DFT results

| formula | symmetry | system | functional | remark | result |
|---|---|---|---|---|---|
| initial complex of WH3(O)F with AlH3 on the gas-phase ligand-exchange pathway to WH4(O) + AlH2F | - | singlet | ωB97X-V | - | r(Al–F) for the bond made in the reaction 3.93 angstrom; Al-F MBO (bond formed on reaction) 0.00 |
| LiTaO3 | No. 161 | (01-12) cleavage through a layer of interstitial H, LiNbO3-type structure, 7.12 H per nm² or 2 per primitive cell of the plane, neutral cell, cut between atomic planes 1.03 Å apart, with Li outermost on one side and O on the other | r2SCAN+rVV10 on r2SCAN geometries | not checked against measurements; may depend on the slab's thickness | change in rigid work of separation per H atom relative to the pure crystal -0.91 eV |
| a-InGaZnO (In:Ga:Zn = 1:2:1) with one O atom replaced by N | - | at an O site originally bonded to Ga at 1.82 Å, Ga at 1.87 Å, In at 2.08 Å, Fermi level at the conduction band minimum, against ½N2 and ½O2 | r2SCAN | a learned potential made the glass; not checked against measurements, and a related check on crystals missed; one site in one model; includes a lasting rearrangement of the glass | formation energy at charge +1 5.73 eV |
| polar orthorhombic HfO2 | No. 29 | F_O-Sc_Hf associate, charge -1, spin 1/2, on the O site with 3 Hf at a mean 2.10 Å, about C1 symmetry, nucleus: O with 4 Hf at 2.11 to 2.25 Å, 2.25 Å from the atom with the most spin | DD-PBE0 on HSE06 geometries | this charge is never the stable one; the electron may be partly the host's own | ¹⁷O Fermi contact term -14.0 MHz; A_dip(¹⁷O) (A∥ = A_iso + 2A_dip) -6.84 MHz; ¹⁷O quadrupolar coupling constant CQ 1.12 MHz; local spin population from Voronoi analysis 0.092 electrons |
| freestanding rutile-type GeO2 (P42/mnm) nanosheet with (110) faces and a thickness of 6 cation layers | - | 2×1 cell, bare | r2SCAN+rVV10 | not checked against measurements | E_surf (mean of both faces) 1.45 J m⁻²; energy difference ΔE relative to the bulk tetragonal rutile (P42/mnm) phase 270.5 meV per cation; absolute difference in E_vac between the top and bottom surfaces 0.00 eV |
| bare molybdenum (110) substrate | - | band of the C-H stretch of CH bonded to two C and Mo (the lower in wavenumber of 2 such; one mode per cell) at the reacting site after the step aniline → NHPh* + H* (aniline dissociates at a bond to H), 1.1 nm² cell | r2SCAN+rVV10 | not checked against measurements; the product may have lower forms | infrared intensity I⊥ (per cell, field perpendicular to the surface plane) 0.0 km/mol |
| Hf | No. 194 | Cl at a vacancy trap site, vacancies in equilibrium, under 1 bar of Cl2, if no compound forms | r2SCAN+rVV10 on rescaled r2SCAN geometries | not checked against measurements | log₁₀ ceq (dissolved Cl atoms per host atom, T = 100 °C) -11.8; log₁₀ ceq (dissolved Cl atoms per host atom, T = 400 °C) -8.2; log₁₀ ceq (dissolved Cl atoms per host atom, T = 800 °C) -6.5 |
| single Ni_Si defect in the first atomic layer of Co/Si-terminated CoSi2(110) | - | Ni relaxes off the site | RPBE on rescaled rev-vdW-DF2 geometries | the same calculation in rev-vdW-DF2 missed its lab check on pure metals; metastable, as the impurity lies lower away from the site | ΔE_subst with ferromagnetic Ni(s) as source and Si(s) as sink 0.40 eV; ΔE_seg (this site minus the equivalent site at 3.8 Å depth) -0.50 eV |
| α-cristobalite SiO2(101) with a single-silanol density of 4.9 nm⁻² | - | band of the Si-O stretch of OH bonded to Hf and Si (one mode per cell) at the reacting site after the step O-HfI3* + NH3 → O-HfI2(NH2)* + HI (earlier: HfI4 binds at O-H and loses I as HI), 1.6 nm² cell | r2SCAN+rVV10 | such values missed their lab check in r2SCAN+rVV10; the product may have lower forms | harmonic frequency 826 cm-1; harmonic band position after H → D exchange 842 cm-1 |
| zincblende GaAs | - | Be_Ga-Vac_As associate, charge +2, atom: Be with 3 As at 2.21 Å, part of the defect | PBEsol ΔSCF on r2SCAN geometries | such values missed their lab check, which had only other elements; one k-point can split like atoms by about 0.3 eV; less sure, as charge may have moved towards the hole | ΔEB(Be 1s) relative to Be_Ga (q = -1) 1.07 eV |
| In2O3 in the amorphous state | - | In atom (with a share of the trapped electrons; neighbours O at 2.12, 2.13, 2.19 and 2.38 Å; nearest metal In at 2.77 Å; 4.03 Å from the defect) at interstitial H (charge -1; as a hydroxyl; nearest metals In at 2.7 Å, In at 2.8 Å, In at 2.9 Å, In at 3.2 Å and In at 3.7 Å) | HSE06 on r2SCAN geometries | such values missed their lab check, which had only other elements; a learned potential made the glass; metals trap two of the electrons, and in HSE06 such forms are almost never as stable as charge +1 | C_Q(¹¹⁵In) -322 MHz; quadrupolar asymmetry 0.20 |
| solid Ni(C8H16N3S2)2 (C8H16N3S2 has SMILES CCN(CC)C([S-])=NC(=S)N(C)C) | - | molecular crystal, space group P21/c, 2 formula units per primitive cell | PBE0-D4//rev-vdW-DF2 | the same calculation in rev-vdW-DF2 missed its lab check on differences between like compounds | solid-to-gas enthalpy change at 298 K 196.0 kJ mol⁻¹ |